Calculated properties

compound; case; method; remark; result
gas-phase addition reaction Rh[MeC(NMe)2](CO)2 + CH3OH → RhH[MeC(NMe)2](CH3O)(CO)2; Me-amd: N,N'-dimethylacetamidinate; transition-state theory with Eckart tunneling on r²SCAN-D4//ωB97X-D3(BJ); "the same calculation in ωB97M-V missed its lab check on rates; may be far slower at low pressure"; "log₁₀ of the second-order rate constant (cm³ molecule⁻¹ s⁻¹) in the infinite-pressure limit at 100 °C -34.1; log₁₀ of the second-order rate constant (cm³ molecule⁻¹ s⁻¹) in the infinite-pressure limit at 200 °C -30.0; log₁₀ of the second-order rate constant (cm³ molecule⁻¹ s⁻¹) in the infinite-pressure limit at 300 °C -27.3; log₁₀ of the second-order rate constant (cm³ molecule⁻¹ s⁻¹) in the infinite-pressure limit at 400 °C -25.4"
homogeneous gas-phase protolytic reaction between WOF2I2 and HI producing WOFI3 and HF; -; transition-state theory with Eckart tunneling on r²SCAN-D4//ωB97X-D3(BJ); the same calculation in ωB97M-V missed its lab check on rates; "log₁₀ of the second-order rate constant (cm³ molecule⁻¹ s⁻¹) in the infinite-pressure limit at 100 °C -22.5; log₁₀ of the second-order rate constant (cm³ molecule⁻¹ s⁻¹) in the infinite-pressure limit at 200 °C -20.7; log₁₀ of the second-order rate constant (cm³ molecule⁻¹ s⁻¹) in the infinite-pressure limit at 300 °C -19.4; log₁₀ of the second-order rate constant (cm³ molecule⁻¹ s⁻¹) in the infinite-pressure limit at 400 °C -18.5"
homogeneous gas-phase protolytic reaction between Pt(CH3O)F5 and CH3OH producing Pt(CH3O)2F4 and HF; -; transition-state theory with Eckart tunneling on ωB97M-V//ωB97X-D3(BJ); "this method missed its lab check on rates; a species has a lower, rearranged form; one step's saddle wasn't found in DFT; overstated, as the saddle lies below the reactants; strong spin-orbit coupling is left out"; "log₁₀ of the second-order rate constant (cm³ molecule⁻¹ s⁻¹) in the infinite-pressure limit at 100 °C -12.3; log₁₀ of the second-order rate constant (cm³ molecule⁻¹ s⁻¹) in the infinite-pressure limit at 200 °C -12.6; log₁₀ of the second-order rate constant (cm³ molecule⁻¹ s⁻¹) in the infinite-pressure limit at 300 °C -12.8; log₁₀ of the second-order rate constant (cm³ molecule⁻¹ s⁻¹) in the infinite-pressure limit at 400 °C -12.9"
gas-phase addition reaction of RuO4 with HF giving RuO3(OH)F; -; transition-state theory with Eckart tunneling on PW6B95-D3(BJ)//ωB97X-D3(BJ); "not checked against measurements; may be far slower at low pressure"; "log₁₀ of the second-order rate constant (cm³ molecule⁻¹ s⁻¹) in the infinite-pressure limit at 100 °C -27.5; log₁₀ of the second-order rate constant (cm³ molecule⁻¹ s⁻¹) in the infinite-pressure limit at 200 °C -24.3; log₁₀ of the second-order rate constant (cm³ molecule⁻¹ s⁻¹) in the infinite-pressure limit at 300 °C -22.2; log₁₀ of the second-order rate constant (cm³ molecule⁻¹ s⁻¹) in the infinite-pressure limit at 400 °C -20.7"
gas-phase ligand exchange between WBr5 and SiH2Cl2 to form WHBr4 and SiHBrCl2; -; transition-state theory with Eckart tunneling on PW6B95-D3(BJ)//ωB97X-D3(BJ); "not checked against measurements; strong spin-orbit coupling is left out"; "log₁₀ of the second-order rate constant (cm³ molecule⁻¹ s⁻¹) in the infinite-pressure limit at 100 °C -22.2; log₁₀ of the second-order rate constant (cm³ molecule⁻¹ s⁻¹) in the infinite-pressure limit at 200 °C -20.9; log₁₀ of the second-order rate constant (cm³ molecule⁻¹ s⁻¹) in the infinite-pressure limit at 300 °C -20.0; log₁₀ of the second-order rate constant (cm³ molecule⁻¹ s⁻¹) in the infinite-pressure limit at 400 °C -19.3"
homogeneous gas-phase protolytic reaction between Rh(CH2CHCH2)3 and PH3 producing Rh(CH2CHCH2)2(PH2) and CH3CHCH2; -; transition-state theory with Eckart tunneling on PW6B95-D3(BJ)//ωB97X-D3(BJ); the same calculation in ωB97M-V missed its lab check on rates; "log₁₀ of the second-order rate constant (cm³ molecule⁻¹ s⁻¹) in the infinite-pressure limit at 100 °C -19.5; log₁₀ of the second-order rate constant (cm³ molecule⁻¹ s⁻¹) in the infinite-pressure limit at 200 °C -18.5; log₁₀ of the second-order rate constant (cm³ molecule⁻¹ s⁻¹) in the infinite-pressure limit at 300 °C -17.7; log₁₀ of the second-order rate constant (cm³ molecule⁻¹ s⁻¹) in the infinite-pressure limit at 400 °C -17.1"
gas-phase oxidative addition of H2O to Ir(CH2CHCH2)(CO)2 to form IrH(CH2CHCH2)(OH)(CO)2; -; transition-state theory with Eckart tunneling on ωB97M-V//ωB97X-D3(BJ); "this method missed its lab check on rates; may be far slower at low pressure"; "log₁₀ of the second-order rate constant (cm³ molecule⁻¹ s⁻¹) in the infinite-pressure limit at 100 °C -33.7; log₁₀ of the second-order rate constant (cm³ molecule⁻¹ s⁻¹) in the infinite-pressure limit at 200 °C -29.5; log₁₀ of the second-order rate constant (cm³ molecule⁻¹ s⁻¹) in the infinite-pressure limit at 300 °C -26.7; log₁₀ of the second-order rate constant (cm³ molecule⁻¹ s⁻¹) in the infinite-pressure limit at 400 °C -24.7"
gas-phase oxidative addition of CH4 to Co(CO)3 to form CoH(CH3)(CO)3; -; transition-state theory with Eckart tunneling on CCSD(T)//ωB97X-D3(BJ); "the same calculation in ωB97M-V missed its lab check on rates; a large T1 diagnostic; may be far slower at low pressure; its basis overbinds saddles with such heavy atoms, so the barrier is probably too low"; "log₁₀ of the second-order rate constant (cm³ molecule⁻¹ s⁻¹) in the infinite-pressure limit at 100 °C -20.4; log₁₀ of the second-order rate constant (cm³ molecule⁻¹ s⁻¹) in the infinite-pressure limit at 200 °C -18.6; log₁₀ of the second-order rate constant (cm³ molecule⁻¹ s⁻¹) in the infinite-pressure limit at 300 °C -17.4; log₁₀ of the second-order rate constant (cm³ molecule⁻¹ s⁻¹) in the infinite-pressure limit at 400 °C -16.6"
homogeneous gas-phase protolytic reaction between WF6 and CH3SH producing W(CH3S)F5 and HF; -; transition-state theory with Eckart tunneling on PBE0-D3(BJ)//ωB97X-D3(BJ); the same calculation in ωB97M-V missed its lab check on rates; "log₁₀ of the second-order rate constant (cm³ molecule⁻¹ s⁻¹) in the infinite-pressure limit at 100 °C -26.3; log₁₀ of the second-order rate constant (cm³ molecule⁻¹ s⁻¹) in the infinite-pressure limit at 200 °C -23.8; log₁₀ of the second-order rate constant (cm³ molecule⁻¹ s⁻¹) in the infinite-pressure limit at 300 °C -22.1; log₁₀ of the second-order rate constant (cm³ molecule⁻¹ s⁻¹) in the infinite-pressure limit at 400 °C -20.8"
gas-phase ligand-exchange reaction RhF6 + SiH3N(CH3)2 → Rh(N(CH3)2)F5 + SiH3F; -; transition-state theory with Eckart tunneling on r²SCAN-D4//ωB97X-D3(BJ); "not checked against measurements; in ωB97M-V at 300 °C it's limited by collisions, so only an upper bound; needs a change of spin, so may be far slower; overstated, as the saddle lies below the reactants; a path in another spin may be far faster"; "lg(k/cm³ molecule⁻¹ s⁻¹) for reaction on the quartet spin surface at 100 °C and p → ∞ -9.5; lg(k/cm³ molecule⁻¹ s⁻¹) for reaction on the quartet spin surface at 200 °C and p → ∞ -9.5; lg(k/cm³ molecule⁻¹ s⁻¹) for reaction on the quartet spin surface at 300 °C and p → ∞ -9.4; lg(k/cm³ molecule⁻¹ s⁻¹) for reaction on the quartet spin surface at 400 °C and p → ∞ -9.4"
gas-phase ligand exchange between CrO2Cl2 and AlH(CH3)2 to form CrH(O)2Cl and Al(CH3)2Cl; -; transition-state theory with Eckart tunneling on PBE0-D3(BJ)//ωB97X-D3(BJ); "not checked against measurements; one step's saddle wasn't found in DFT; overstated, as the saddle lies below the reactants"; "log₁₀ of the second-order rate constant (cm³ molecule⁻¹ s⁻¹) in the infinite-pressure limit at 100 °C -12.4; log₁₀ of the second-order rate constant (cm³ molecule⁻¹ s⁻¹) in the infinite-pressure limit at 200 °C -12.9; log₁₀ of the second-order rate constant (cm³ molecule⁻¹ s⁻¹) in the infinite-pressure limit at 300 °C -13.2; log₁₀ of the second-order rate constant (cm³ molecule⁻¹ s⁻¹) in the infinite-pressure limit at 400 °C -13.4"
homogeneous gas-phase protolytic reaction between HfH2(CH3O)2 and H2 producing HfH3(CH3O) and CH3OH; -; transition-state theory with Eckart tunneling on ωB97M-V//ωB97X-D3(BJ); "this method missed its lab check on rates; in ωB97M-V at 300 °C it's limited by the products' separation, so only an upper bound"; "log₁₀ of the second-order rate constant (cm³ molecule⁻¹ s⁻¹) in the infinite-pressure limit at 100 °C -35.5; log₁₀ of the second-order rate constant (cm³ molecule⁻¹ s⁻¹) in the infinite-pressure limit at 200 °C -29.6; log₁₀ of the second-order rate constant (cm³ molecule⁻¹ s⁻¹) in the infinite-pressure limit at 300 °C -26.0; log₁₀ of the second-order rate constant (cm³ molecule⁻¹ s⁻¹) in the infinite-pressure limit at 400 °C -23.8"